{"formula": "Mg3ZnO4", "sg": "Pm-3m", "xc": "an optimally tuned hybrid (PBE-based)", "tuned short-range Fock exchange fraction α [%]": 34.5, "spread of the Wannier function used for tuning [Å²]": 0.89}
{"formula": "monoclinic zirconium oxide", "xc": "an optimally tuned hybrid (PBE-based)", "tuned short-range Fock exchange fraction α [%]": 24.4, "spread of the Wannier function used for tuning [Å²]": 1.11}
{"formula": "ordered Sn0.5Ge0.5S2", "sg": "I-4", "xc": "an optimally tuned hybrid (PBE-based)", "tuned short-range Fock exchange fraction α [%]": 27.2, "spread of the Wannier function used for tuning [Å²]": 2.04}
{"formula": "chalcopyrite CuInS2", "sg": "I-42d", "xc": "an optimally tuned hybrid (PBE-based)", "tuned short-range Fock exchange fraction α [%]": 25.7, "spread of the Wannier function used for tuning [Å²]": 3.54}
{"formula": "In2MoO6", "sg": "P42/mnm", "xc": "an optimally tuned hybrid (PBE-based)", "tuned short-range Fock exchange fraction α [%]": 19.3, "spread of the Wannier function used for tuning [Å²]": 1.16}
{"formula": "Ge3AsP2", "sg": "C2/m", "xc": "an optimally tuned hybrid (PBE-based)", "tuned short-range Fock exchange fraction α [%]": 15.8, "spread of the Wannier function used for tuning [Å²]": 2.13}
{"formula": "ordered Mg0.5Cd0.5Te0.75Se0.25", "sg": "P-4m2", "xc": "an optimally tuned hybrid (PBE-based)", "tuned short-range Fock exchange fraction α [%]": 40.5, "spread of the Wannier function used for tuning [Å²]": 2.87}
{"formula": "SnHf3Sr4O12", "sg": "P-1", "xc": "an optimally tuned hybrid (PBE-based)", "tuned short-range Fock exchange fraction α [%]": 27.3, "spread of the Wannier function used for tuning [Å²]": 1.28}
{"formula": "Ba5Nb4O15", "sg": "P-3m1", "xc": "an optimally tuned hybrid (PBE-based)", "tuned short-range Fock exchange fraction α [%]": 23.2, "spread of the Wannier function used for tuning [Å²]": 1.47}
{"formula": "alpha-gallium(III) arsenate", "xc": "an optimally tuned hybrid (PBE-based)", "tuned short-range Fock exchange fraction α [%]": 30.3, "spread of the Wannier function used for tuning [Å²]": 1.74}
{"formula": "β-YDS", "sg": "C2/m", "xc": "an optimally tuned hybrid (PBE-based)", "tuned short-range Fock exchange fraction α [%]": 33.1, "spread of the Wannier function used for tuning [Å²]": 0.95}
{"formula": "Al2SeO6", "sg": "P4_2/mnm", "xc": "an optimally tuned hybrid (PBE-based)", "tuned short-range Fock exchange fraction α [%]": 29.2, "spread of the Wannier function used for tuning [Å²]": 0.77}
{"formula": "Ta9VO25", "sg": "I-4", "xc": "an optimally tuned hybrid (PBE-based)", "tuned short-range Fock exchange fraction α [%]": 24.7, "spread of the Wannier function used for tuning [Å²]": 1.18}
{"formula": "CuK2P", "sg": "Cmcm", "xc": "an optimally tuned hybrid (PBE-based)", "tuned short-range Fock exchange fraction α [%]": 24.2, "spread of the Wannier function used for tuning [Å²]": 3.60}
{"formula": "Al3CuP2Se2", "sg": "P-4m2", "xc": "an optimally tuned hybrid (PBE-based)", "tuned short-range Fock exchange fraction α [%]": 27.7, "spread of the Wannier function used for tuning [Å²]": 0.67}
{"formula": "Cu2ZnSiTe4", "sg": "I-4", "xc": "an optimally tuned hybrid (PBE-based)", "tuned short-range Fock exchange fraction α [%]": 31.0, "spread of the Wannier function used for tuning [Å²]": 3.13}